Simulation summary

1. (0001)-oriented β-Si₃N₄ with 6.0 NH₂ and 6.0 NH surface species per nm², band of the symmetric N-H stretch of weakly hydrogen-bonded NH2 bonded to Si (2 modes per cell) at the reacting site before the step N-H* + SiMe2(NMe2)2 → N-SiMe2(NMe2)* + HNMe2, cell area 1.5 nm²: rev-vdW-DF2 (remark: such values missed their lab check in r2SCAN+rVV10) harmonic wavenumber (intensity-weighted mean) 3391 cm-1
2. elementary step Mo(NH₃)Cl₅* → Mo(NH₃)Cl₄* + Cl* on β-Mo₂N(001) (Mo/N termination): r2SCAN+rVV10//rev-vdW-DF2 (remark: the same calculation in rev-vdW-DF2 missed its lab check; may include the slab's own magnetism; further bonds break past the saddle) activation barrier from the adsorbed reactant 0.91 eV
3. gas-phase dissociative ionization e⁻ + CuCp(py) → Cu(py)⁺ + Cp + 2 e⁻, py: pyridine: r2SCAN-D4//ωB97X-D3(BJ) (remark: not checked against measurements) thermochemical threshold energy at 0 K 9.02 eV
4. Pbcn-phase Hf₀.₅Zr₀.₅O₂ with Sb substituting 12.5% of the cations, compensated by O vacancies at 3.12% of O sites, fully relaxed Hf₁₄Zr₁₄Sb₄O₆₂ supercell, one special quasi-random structure: r2SCAN+rVV10 effective coordination number of O 2.9, mean bond length of O 2.091 Å
5. C₂H₂ adsorbate on the Al/Sc-terminated Al₃Sc(111) facet: r2SCAN+rVV10//rev-vdW-DF2 (remark: the same calculation in rev-vdW-DF2 missed its lab check on binding energies) harmonic free energy of adsorption at 10 Pa (200 °C) -1.29 eV, harmonic free energy of adsorption at 10 Pa (300 °C) -1.03 eV, harmonic free energy of adsorption at 10 Pa (400 °C) -0.78 eV
6. hafnon (HfSiO₄), Si-site Al, charge 0, spin 1/2, about Cs symmetry, nucleus: Hf with 8 O at 2.05 to 2.29 Å, 2.2 Å from the atom with the most spin: HSE06 (remark: a lower, rearranged state exists; the isotropic part lacks core polarization) principal ¹⁷⁷Hf hyperfine value (smallest in size) -13.4 MHz, principal ¹⁷⁷Hf hyperfine value (middle in size) -13.6 MHz, principal ¹⁷⁷Hf hyperfine value (largest in size) -16.0 MHz
7. EtSH adsorbed on bare amorphous InGaZnO4, intact molecule, surface coverage 0.86 nm^-2: r2SCAN+rVV10 (remark: not checked against measurements; one small patch, and a learned potential made the glass; at best metastable, as a reacted form is lower in r2SCAN+rVV10) adsorption energy (negative if bound) -1.18 eV
8. non-crystalline In–Ga–Zn oxide with [In]:[Ga]:[Zn] = 2:1:1, O atom (bonded to 3 In and 1 Zn; 3.24 Å from the defect) at interstitial H (charge -1; as a hydroxyl; nearest metals In at 2.5 Å, Zn at 2.6 Å, Ga at 2.6 Å, In at 2.6 Å and In at 3.0 Å): r2SCAN (remark: not checked against measurements; a learned potential made the glass; it may ionize in a larger cell; metals trap two of the electrons, and in HSE06 such forms are almost never as stable as charge +1; includes a lasting rearrangement of the glass; without the cell's charged background, about 0.2 eV higher per unit of positive charge; with the core hole its sign may differ) initial-state O 1s binding-energy shift (relative to its element's mean in the defect-free film) 0.04 eV, initial-state O 1s binding-energy shift (relative to the same atom without the defect) 0.02 eV
9. cyclo[C(CHCH)CHCHCHCHCH] adsorbed on Ru(10-11): optB88-vdW//rev-vdW-DF2 (remark: the same calculation in rev-vdW-DF2 missed its lab check) formation energy (against CH4(g) and H2(g)) 5.48 eV
10. Si–O bond cleavage in Si(OH)₃-OSiF₃ (a cluster model of SiO₂) by HF₂⁻ in aqueous solution, associative attack at 1 molar etchant, with 3 more water molecules included explicitly: r2SCAN-D4/SMD//B3LYP-D4 (remark: this method missed its lab check) Gibbs energy of the reactant complex relative to the separated reactants (25 °C) -6.3 kJ/mol, Gibbs energy of the first transition state relative to the separated reactants (Si-F forms, 25 °C) 20.3 kJ/mol, Gibbs energy of the intermediate relative to the separated reactants (adduct, 25 °C) 0.6 kJ/mol, Gibbs energy of the second transition state relative to the separated reactants (Si-O breaks and H transfer, 25 °C) 19.8 kJ/mol, Gibbs energy of the product complex relative to the separated reactants (25 °C) -12.1 kJ/mol
11. [ZnF₂(H₂O)₄] dissolved in water, octahedral, spin multiplicity 1: ωB97M-V/SMD//B3LYP-D4 with no outer waters Wiberg bond order from Zn to F 0.16, Wiberg bond order from Zn to water 0.09
12. an isolated pair of neutral P and Kr atoms, lowest electronic state found, classical scattering by the repulsive part of the potential, by centre-of-mass energy: scalar-relativistic MP2 (remark: not checked against measurements) momentum-transfer cross section (at 100 eV) 3.98 Å², momentum-transfer cross section (at 300 eV) 2.25 Å², momentum-transfer cross section (at 1000 eV) 1.08 Å², momentum-transfer cross section (at 3000 eV) 0.503 Å²
13. surface reaction SiClF₃(a) → SiF₃(a) + Cl(a) on the Si termination of hexagonal MoSi₂(101̄1): harmonic transition-state theory on RPBE//rev-vdW-DF2 (remark: the reactant is unbound in this method, so this means little) log10 of the forward rate constant in s⁻¹ (200 °C) 1.9, log10 of the forward rate constant in s⁻¹ (300 °C) 3.7, log10 of the forward rate constant in s⁻¹ (400 °C) 4.9
14. disordered RuO₂ on Ru(0001) with an OH density of 3.8 nm⁻² (ruthenium native-oxide model), HfCl4 adsorbed on a full inhibitor layer of bis(dimethylamino)dimethylsilane (bound by SiMe2(NMe2)2 + H* → SiC4H12N* + C2H7N; 1.9 per nm²), less one molecule per cell,, 1.57 nm² supercell: transition-state theory on r2SCAN+rVV10 (remark: not checked against measurements; one patch of a glass that a learned potential made; with estimated vibrations) Arrhenius activation energy of molecular desorption (250 °C) 2.00 eV, log10 of the prefactor of molecular desorption in s⁻¹ (250 °C) 18.7, log10 of the rate constant of molecular desorption in s⁻¹ (150 °C) -5.1, log10 of the rate constant of molecular desorption in s⁻¹ (250 °C) -0.5, log10 of the rate constant of molecular desorption in s⁻¹ (350 °C) 2.5
15. Si [Fd-3m], ordered alloy with Sn on 1 of 8 Si sites, neutral Si7Sn cell of symmetry P-43m, in tension along [111], other stresses relaxed: RPBE (remark: not checked against measurements; earlier instabilities weren't tested) ideal tensile strength (first peak of the true stress) 15.3 GPa, engineering tensile strain at the peak stress 17.5 %, change in the ideal tensile strength from the pure host's -16.4 %
16. In-Ga-O in the amorphous phase (In:Ga at. ratio 1:1), O atom (bonded to 1 In and 2 Ga at 1.83 to 2.27 Å), quenched structure 2, no defects: LAK on r2SCAN geometries (remark: such values missed their lab check; a learned potential made the glass) quadrupole coupling C_Q of ¹⁷O 3.87 MHz